Calculated properties

the rhodium iridium phosphide RhIrP6 (C2/m, #12) was studied in DFT-r2SCAN, where its imaginary part of the dielectric constant due to interband transitions at 3 eV equals 14 and its imaginary part of the dielectric constant due to interband transitions at 5 eV equals 17.